Calculated properties

Task: estimate the AM05 result for Ba₂TiPbO₆ (P4/mmm, no. 123).
Answer: calculated energy gap 0.8 eV